Simulation summary

Y6AsSb5 (C2/m) by r²SCAN -> E_f -1.47 eV/atom
MgYAl4 (Immm), (100) surface, 6.7 Å film by MS-B86bl -> vacuum work function 4.01 eV
SnPt2Se6, 2D form by vdW-DF-cx -> CBM depth below vacuum 4.30 eV
SrPdF6 (R-3), neutral H_i, 32-atom supercell, elemental reference states by r2SCAN+D3(BJ)-ATM (remark: doubtful: it includes the strain energy of another functional's geometry) -> ΔEf -1.05 eV
LaRhBN (001) (P4/nmm), t_film = 14.9 Å by PET-OMAD-S (machine-learned potential) -> surface energy σ 0.63 J/m^2
TaW4Si10 (I4/mmm), Ge substituting for Si (site 5 of 5), 10% Ge by LDA -> mean density of states in a window of roughly ±0.4 eV centred on EF 0.180 states/eV per atom
Mg2PbMnO6 (R3), Li_Mg (site 1 of 2), substituted fraction x = 1/8 by PBEsol+DMFT -> max. long-lived d moment (PM state) 2.926 μB, max. instantaneous d moment 3.148 μB
RbTlI2 (R3m) by HSE06 -> E_f -1.24 eV/atom
Ba5CrN5 (C2/m), Si_N (site 1 of 3), substituted fraction x = 1/20 by HSE06 -> calculated gap between the highest occupied and lowest unoccupied levels 0.000 eV
CrIrCo2 (Cmcm) by PBEsol -> lattice parameter along the a axis 5.099 Å, lattice parameter b 8.778 Å, lattice parameter c 4.016 Å
cubic perovskite SrFeO3 (Pm-3m), Rh substituting for Fe, 25% Rh by HSE06 -> net spin magnetic moment per cell 12.94 μB, largest single-site spin moment (m_max) 3.541 μB
HfWS4 (100) (P2_1), t_film = 5.6 Å by PBEsol -> nearest-neighbor distance averaged over all atoms 2.438 Å, slab thickness d between the centres of the outermost atoms 3.447 Å, closest atom–atom distance 2.422 Å
Fe3RhCo2 (P4/mmm) by PBEsol -> mean density of states in a window of roughly ±0.2 eV centred on EF 0.869 states/eV per atom, spin polarization near the Fermi level -62.32 %, G_VRH 89.49 GPa, VRH Young's modulus 236.6 GPa, C11 291.6 GPa, C12 173.1 GPa
HfTi2AlN (Cmcm), neutral V_Ti, supercell of 30 atoms by PBEsol -> mean density of states in a window of roughly ±0.4 eV centred on EF 0.628 states/eV per atom
AcFI2, Te_I in a sheet, substituted fraction x = 1/18 by HISS (remark: doubtful: differences from other cells or methods may come from unequal k-meshes, smearings or other settings) -> calculated width of the largest electronic gap close to EF 2.469 eV
Cs2ScCoBr6 (P-3m1), neutral V_Br, supercell of 30 atoms by r²SCAN -> average outward relaxation of the first-neighbor shell around the defect -0.063 Å, maximum change in position of a host atom 0.310 Å